According to GAM, monoclinic Zr2VS4Te2 (Cm) has a density of electronic states g(E) within roughly 0.2 eV on either side of the Fermi level of 0.571 states/eV per atom, a near-E_F spin polarization of 75.94 % and a maximum atom-resolved spin moment of 1.654 μB.

At the PBEsol level, substitutional cadmium on the vanadium site in tetragonal ZnV2O4 (1 in 8) (remark: not the ground state) shows a substitution energy of 2.8 eV.